{"compound": "Tl₂Bi₂MgTe₅", "space_group": "P3m1", "method": "HSE06", "theoretical minimum direct band gap [eV]": 1.03}
{"compound": "Hg₃Se₂F₂", "space_group": "I2₁3", "method": "r2SCAN", "theoretical minimum direct band gap [eV]": 2.20}